Simulation summary

O-covered Mo(110) (0.50 ML, threefold sites, 2×1), Cl atom (in AlCl2; bonded to Al; Cl-Al 2.08 Å) of reacted AlCl3 (split into AlCl2 (on O) and Cl (on Mo)), adsorption density 0.89 nm⁻²
functional: r²SCAN ΔSCF on r²SCAN+rVV10 geometries
remark: its lab check passed, but had no case like this; other products may be lower
Cl 2p3/2 core-level binding energy relative to EF (calibrated against one experimental peak): 199.16 eV

chlorine-passivated Si(100)-2×1 surface with a single Cl on every dimer atom, surface Cl atom (bonded to Hf of the adsorbate; 2.1 Å above the adsorbate-free surface's top heavy atom) beside reacted HfF4 (turned into ClF4Hf (with Cl from the slab, on Si)), adsorption density 0.85 nm⁻²
functional: HSE06 ΔSCF on r²SCAN+rVV10 geometries
remark: its lab check passed, but had no case like this; other products may be lower
Cl 2p3/2 XPS peak position on a binding-energy scale zeroed at the adsorbate-free surface's vacuum level and calibrated with one measured line: 204.19 eV

silanol-terminated SiO2 (α-cristobalite, (101) face) with 4.9 single ≡Si–OH sites per nm², Cl atom (bonded to Zr; accepting an H bond from O; one of 4 alike) of intact adsorbed ZrCl4, adsorption density 0.61 nm⁻²
functional: PBEsol ΔSCF on r²SCAN+rVV10 geometries
remark: its lab check passed, but had no case like this
Cl 2p3/2 XPS peak position on a binding-energy scale zeroed at the adsorbate-free surface's vacuum level and calibrated with one measured line: 204.07 eV

clean m-HfO2(001), Cl atom (bonded to Hf of the surface) of reacted MoO2Cl2 (split into ClMoO2 (on Hf and O) and Cl (on Hf)), adsorption density 0.95 nm⁻²
functional: HSE06 ΔSCF on r²SCAN+rVV10 geometries
remark: its lab check passed, but had no case like this; the surface is metastable, as it has a lower form; other products may be lower
Cl 2p3/2 XPS peak position on a binding-energy scale zeroed at the adsorbate-free surface's vacuum level and calibrated with one measured line: 203.53 eV

bare Ru(0001) surface, Cl atom (bonded to W) of intact adsorbed WCl5, adsorption density 0.99 nm⁻²
functional: PBEsol ΔSCF on r²SCAN+rVV10 geometries
remark: its lab check passed, but had no case like this; at best metastable, as a reacted form is lower; a charge-transfer final state, so the main line may lie higher
Cl 2p3/2 core-level binding energy relative to EF (calibrated against one experimental peak): 197.72 eV

bare Ir(111) surface, Cl atom (bonded to Mo) of intact adsorbed MoOCl4, adsorption density 0.98 nm⁻²
functional: r²SCAN ΔSCF on r²SCAN+rVV10 geometries
remark: its lab check passed, but had no case like this; partly dissociated, with a bond stretched by over 18%; at best metastable, as a reacted form is lower; a charge-transfer final state, so the main line may lie higher
Cl 2p3/2 core-level binding energy relative to EF (calibrated against one experimental peak): 197.61 eV

hydroxyl-covered (0001) face of alpha-Al2O3 bearing 15.3 bridged OH groups per square nanometre, Cl atom (in Cl3Zr; bonded to Zr; accepting an H bond from O; Cl-Zr 2.42 Å; one of 2 alike) of the adsorbed product of the step O-H* + ZrCl4 → O-ZrCl3* + HCl, adsorption density 0.73 nm⁻²
functional: r²SCAN ΔSCF on r²SCAN+rVV10 geometries
remark: its lab check passed, but had no case like this; the product may have lower forms
Cl 2p3/2 XPS peak position on a binding-energy scale zeroed at the adsorbate-free surface's vacuum level and calibrated with one measured line: 202.80 eV

bare β-Si3N4(0001), Cl atom (in BCl2; bonded to B) of reacted BCl3 (split into BCl2 (on N and Si) and Cl (on Si)), coverage 0.67 per nm²
functional: HSE06 ΔSCF on r²SCAN+rVV10 geometries
remark: its lab check passed, but had no case like this; the surface is metastable, as it has a lower form; other products may be lower
Cl 2p3/2 XPS peak position on a binding-energy scale zeroed at the adsorbate-free surface's vacuum level and calibrated with one measured line: 206.32 eV